{"compound": "delafossite PdCoO2", "space_group": "R-3m", "method": "AM05", "mean Fermi velocity ⟨v_F⟩ [10⁵ m/s]": 5.070}
{"compound": "TaNbAsP", "space_group": "Imm2", "method": "vdW-DF-cx", "remark": "doubtful", "mean Fermi velocity ⟨v_F⟩ [10⁵ m/s]": 3.201}
{"compound": "hcp Ni", "method": "WC", "remark": "doubtful", "mean Fermi velocity ⟨v_F⟩ [10⁵ m/s]": 1.993}
{"compound": "NZr", "space_group": "#194", "method": "WC", "remark": "doubtful", "mean Fermi velocity ⟨v_F⟩ [10⁵ m/s]": 5.830}